When the (001) surface of CsBF4 [Pnma] (11.5 Å film) is calculated with r²SCAN, the γ_surf is 0.12 J/m².